Computed values

monoclinic AgPtO2 (C2/m), Ir at the Pt position, on 1 of 6 sublattice sites | DFT-PBEsol | calculated ε(lowest unoccupied) − ε(highest occupied) 0.000 eV
CoPdCuSn (P3m1), (11-20) surface, 5.8 Å film | DFT-HSE06 (remark: doubtful: it includes the strain energy of another functional's geometry) | E_surf -0.68 J/m^2